First-principles data

Au₂ZrAl (Fm3̄m) by r²SCAN => net moment 0.0 μB per atom
wurtzite BP, (213̄0) face by r²SCAN => surface energy 1.7 J/m²
HgIn4Te2Se (P2/m) by r2SCAN+rVV10 => bulk modulus 46 GPa
Ta₂Cu (I4/mcm), (112) face by r²SCAN => surface energy 2.7 J/m²
Mg₂HgCdS₄ (I4̄2m) by r2SCAN+rVV10 => calculated least direct gap 2.02 eV
Pd₂B (Pnnm), (110) face by r²SCAN (remark: on (110), next to Pd) => barrier to splitting adsorbed H2S in r2SCAN 0.16 eV, energy of H2S's fragments side by side in r2SCAN -1.44 eV, transition-state energy for splitting H2S in r2SCAN -0.757 eV
HfTeO₅ (Cc), (111) face by r²SCAN => surface energy 1.0 J/m²
YTa₃O₉ (P2₁) by r²SCAN => energy of formation -3.3 eV per atom